formula	symmetry	system	theory	remark	result
Ti(0001) (clean surface)	-	O atom (bonded to 6 Ti of the surface) of reacted Mo(CO)6 (split into C4MoO4 (on Ti), C (on Ti), O (on Ti) and CO (on Ti)), θ = 0.84 nm⁻²	RPBE ΔSCF on r2SCAN+rVV10 geometries	not checked against measurements; other products may be lower	O 1s XPS chemical shift (work function of the adsorbate-free surface added) from O bound to C in gas-phase molybdenum hexacarbonyl -3.44 eV
Zr substituting for Zn at the 180° domain wall on (21-30) in wurtzite ZnO	-	IDB* domain wall, kink-to-kink distance 2½ cells, step carried by the kinks already present, charge state q = +2, planar defect density of 1 per 89 Å² of wall	PBEsol on r2SCAN+rVV10 geometries	not checked against measurements	barrier to domain-wall motion in the defect-free reference, same wall area 0.482 eV
monoclinic zirconium dioxide	P21/c	native Zr interstitial, total magnetic moment 0 μB for q = +2 and 1 μB for q = +1	HSE06 hybrid DFT	a lower electronic state was found; such values missed their lab check	lattice relaxation energy in charge state +2, starting from the relaxed structure of charge state +1 0.73 eV; electron–phonon coupling strength (Huang–Rhys factor) in charge state +2, from the geometry of charge state +1 17; 1D effective phonon energy ħΩ, charge +2, +2/+1 CCD 34 meV; lattice relaxation energy in charge state +1, starting from the relaxed structure of charge state +2 0.70 eV; electron–phonon coupling strength (Huang–Rhys factor) in charge state +1, from the geometry of charge state +2 16; 1D effective phonon energy ħΩ, charge +1, +2/+1 CCD 34 meV
aqueous Ge(OGeH3)2(OH)-OGeH3 + F⁻ reaction (Ge–O cleavage, GeO2 cluster model)	-	3 additional explicit water molecules, 1 M etchant, associative mechanism	r2SCAN-D4/SMD//B3LYP-D4	this method missed its lab check; the change with temperature is unreliable	log10 of the pseudo-first-order Eyring rate constant per bond in s⁻¹ at 80 °C and 1 mol/L etchant 1.8